Calculated properties

Task: estimate the AM05 result for Mg₂Sn₅S₅Se₂ (space group R3m) ((10-10) in-plane biaxial strain of -2.4%).
Answer: theoretical Eg 0.00 eV

Q: What does SCAN+rVV10 give for Co6InSb (space group P4/mmm)?
A: The theoretical Eg is 0.00 eV.

Q: What does GLLB-SC give for WO3 (space group Pm-3m) (at 10 GPa)?
A: The theoretical Eg is 2.25 eV.
Measurements on WO3 (P21/c) find a band gap of 2.7 eV (n-type).

Task: estimate the LMBJ result for C₂₆H₁₂F₂N₂O₄ (space group P2₁/c).
Answer: theoretical Eg 1.85 eV